Computed values

When the reaction P=O + H2 → P(H)-OH of one molecule with one P=O bond in borophosphosilicate glass with three B and two P to 14 Si (modelled as Si28B6P4O75) (at one 1.45 Å bond picked for a low product, with the attacked P bonded to 4 O, and the double bond's O to 1 P, at the transition state) is calculated with r2SCAN+rVV10 (remark: the glass is a bond-switching model; other bonds change too), the q_Bader(attacked P) is 3.66 e, the double-bond O Bader charge is -1.38 e, the q_Bader(attacking H of the molecule) is -0.41 e and the q_Bader(transferred H) is 0.43 e.